Calculated properties

first intermediate in the aqueous cleavage of the Si-O bond of Si(OH)2-O in the ring Si(OH)2O(SiH2O) (a cluster model of strained SiO2) by water, 3 further explicit waters, in pure water, associative path; at this point: adduct by ωB97M-V/SMD//B3LYP-D4 => Si-O Wiberg bond order (bond to the leaving group) 0.61, intrinsic atomic orbital charge on the central Si 1.86 e, intrinsic atomic orbital charge on the leaving O -1.02 e
Y2Pt (Pnma, no. 62), r²SCAN geometry, b < a < c setting by r2SCAN+SOC + Boltzmann transport with a constant relaxation time (remark: the same calculation in r2SCAN missed its lab check on Hall coefficients for a constant mean free path; so anisotropic that a polycrystal's value can lie far from the mean) => ordinary weak-field Hall coefficient at 295 K (negative if electron-like) (field along a) 0.397 ×10⁻¹⁰ m³/C, ordinary weak-field Hall coefficient at 295 K (negative if electron-like) (field along b) -3.69 ×10⁻¹⁰ m³/C, ordinary weak-field Hall coefficient at 295 K (negative if electron-like) (field along c) 1.01 ×10⁻¹⁰ m³/C, ordinary weak-field Hall coefficient at 295 K (negative if electron-like) (averaged over directions) -0.759 ×10⁻¹⁰ m³/C
β-Si3N4(0001) with 6.0 NH2 and 6.0 NH per nm², etch step (*N)2(*NH)Si(CH3) + H2O(g) → (*N)2Si(CH3)(OH)···*NH2 (H2O adding across the Si-N back bond (to *NH)), 1.50 nm² cell by r2SCAN+rVV10 => highest occupied level of the slab (before the step, relative to vacuum) -4.31 eV, lowest unoccupied level of the slab (before the step, relative to vacuum) -0.57 eV, change in the cell's outward dipole (at the transition state, from the surface before the step) -0.14 e Å
bare monoclinic ZrO2(-111), surface Zr atom (bonded to 6 O and H, and to C of the adsorbate; 1.5 Å below the adsorbate-free surface's top heavy atom) beside intact adsorbed Hf(NEtMe)4, coverage 0.75 per nm² by r2SCAN ΔSCF on r2SCAN+rVV10 geometries (remark: its lab check passed, but had no case like this; less sure, as electrons probably drifted into a level that the hole pulls down; less sure for a transition metal in a compound) => core-level Zr 3d5/2 binding-energy shift (relative to the substrate's own line) -0.10 eV, final-state (screening) part of the Zr 3d5/2 shift (relative to the substrate's own line) -0.05 eV